Simulation summary

Crystal, Space group, System, Functional, Remark, Result
InP(110) (clean surface), -, "N atom (in C6H18HfN3; bonded to 2 C and Hf; one of 2 alike) of the adsorbed product of the step Hf(NMe2)4 → Hf(NMe2)3* + NMe2*, adsorbed at a surface density of 0.68 × 10¹⁴ per cm²", r²SCAN+rVV10, the product may have lower forms, "d(N–C) 1.45 Å; d(N–Hf) 1.99 Å; height along the surface normal, measured from the adsorbate-free slab's topmost heavy atom 2.7 Å"
"a-InGaZnO₄ (low density, 4.75 g/cc)", -, "Ga atom (bonded to 4 O at 1.80 to 1.87 Å), quenched sample no. 1, free of defects", LAK on r²SCAN geometries, "such values missed their lab check; a learned potential made the glass; the sign means little, as η is near 1", ⁷¹Ga QCC (C_Q) -12.1 MHz
clean AlAs(110), -, "reaction Mg(C5H5)2(g) → MgC5H5* + C5H5* (dissociative adsorption; MgC5H5 goes to the As atom and C5H5 to the Al atom) at two bonded surface atoms (bare Al and bare As), 1.36 nm² cell", r²SCAN+rVV10, the saddle covers only part of the step, "zero-point vibrational energy (ZPVE) correction to the barrier height, measured from the adsorbed state -0.02 eV; ΔZPE of the transition state relative to the separated reactants -0.01 eV"
surface-bound atomic silicon on iridium (100), -, "Si at 1.7 at./nm², strongest binding site", r²SCAN+rVV10 on rescaled rev-vdW-DF2 geometries, "the same calculation in rev-vdW-DF2 missed its lab check on pure metals; the real surface reconstructs, unlike this one", "adsorption energy (Si taken from solid Si, negative if exothermic) -2.46 eV"
gas-phase ion-pair dissociation e⁻ + SnH₃(NH₂) → SnH₂(NH₂)⁺ + H⁻ + e⁻, -, -, B2GP-PLYP-D3(BJ)//ωB97X-D3(BJ), not checked against measurements, thermochemical threshold at 0 K 9.37 eV
alpha-quartz SiO₂, -, "C at the O position complexed with C at the Si position, charge +1, spin 1/2, about C1 symmetry, nucleus: Si with 4 O at 1.59 to 1.70 Å, 4.01 Å from the atom with the most spin", DD-PBE0 on HSE06 geometries, the isotropic part lacks core polarization, ²⁹Si isotropic hyperfine coupling constant -4.72 MHz; axial spin-dipolar term b of the ²⁹Si A-tensor (A∥ = a_iso + 2b) -0.78 MHz
KCu₄Se₃, P4/mmm, structure optimized with r2SCAN, DFT-r2SCAN, -, "ρ₀λ product along a (constant mean free path approximation) 23.8 ×10⁻¹⁶ Ω m²; c-axis ρ₀λ figure of merit in the constant-mean-free-path approximation 110 ×10⁻¹⁶ Ω m²; ρλ product (constant mean free path, from the direction-averaged conductivity) 32.2 ×10⁻¹⁶ Ω m²"
an extra Y atom in amorphous InGaZnO4, -, "charge +3, Fermi level at mid-gap, mean over cells' lowest sites", DFT-r2SCAN, not checked against measurements; a learned potential made the glass, solution energy referenced to bulk Y -8.33 eV; solution energy relative to an isolated Y atom -12.44 eV